| formula | system | functional | remark | result |
|---|---|---|---|---|
| α-cristobalite SiO2(101) with 4.9 Q³ silanols/nm² | N atom (in C4H14HfN3; bonded to 2 H and Hf; accepting an H bond from O) of the adsorbed product of the step O-Hf(C5H5)(NMe2)2* + NH3 → O-Hf(NH2)(NMe2)2* + CpH (earlier: HfCp(NMe2)3 binds at O-H and loses NMe2 as HNMe2), coverage 0.61 × 10¹⁴ cm⁻² | HSE06 ΔSCF on r²SCAN+rVV10 geometries | its lab check passed, but had no case like this; the product may have lower forms | core-level N 1s binding energy (from the vacuum level of the adsorbate-free surface, calibrated to one measured line) 403.46 eV |
| Si3N4(0001) (β phase, NH2: 6.0 nm⁻², NH: 6.0 nm⁻²) | surface N atom (bonded to H and Si, and to Si of the adsorbate; accepting an H bond from N, donating an H bond to N; 0.1 Å above the adsorbate-free surface's top heavy atom) beside the adsorbed product of the step N-H* + SiMe2(NMe2)2 → N-SiMe(NMe2)2* + CH4, coverage 0.67 × 10¹⁴ cm⁻² | HSE06 ΔSCF on r²SCAN+rVV10 geometries | its lab check passed, but had no case like this; the product may have lower forms | core-level N 1s binding energy (from the vacuum level of the adsorbate-free surface, calibrated to one measured line) 401.25 eV; core-level N 1s binding-energy shift (relative to the substrate's own line) 0.81 eV |